First-principles data

When neutral V_C in orthorhombic Hf₄CN₃ (space group Cmmm) (32-atom cell, from the pure elements) is calculated with rev-vdW-DF2 (remark: doubtful: it includes the strain energy of another functional's geometry), the ΔE_f is 2.6 eV. We ran BLYP on the (112̄0) face of rhombohedral Pb₄S₂SeTe (space group R3m) (11.0 Å film) (remark: doubtful: it includes the strain energy of another functional's geometry) and found that its surface energy per unit area is 0.3 J/m².